compound  case  method  remark  binding energy per atom against free atoms (positive if bound) [eV]
Pt 2-mer on monolayer hexagonal BN  lowest form found, unreacted with the surface  rev-vdW-DF2  the same calculation in r2SCAN+rVV10 missed its lab check; the program warned about an electronic state  2.51